DFT results

OH-covered Cu2O(100) (5.6 bridging OH per nm²), a model for native Cu oxide, inhibitor layer of pyridine (bound by pyridine → C5H4N* + H*), 1.43 nm² surface unit cell, packing density 0.7 molecules/nm² by r²SCAN+rVV10 (remark: this layer may not form) => change in the cell's dipole moment from the uninhibited surface (positive if its positive end points outward) 0.00 e Å